DFT results

Task: estimate the r2SCAN+U result for AgCrS2O8 (#12).
Answer: formation energy -1.58 eV atom⁻¹

Q: What does r2SCAN give for PdPbF4 (#131)?
A: The density is 6.03 g/cm^3, the energy relative to the most stable decomposition products is 80 meV atom⁻¹ and the E_coh per atom is 3.65 eV atom⁻¹.
When PdPbF4 (KBrF4 type, I4/mcm) is measured, the density is 6.92 g/cm³ (X-ray).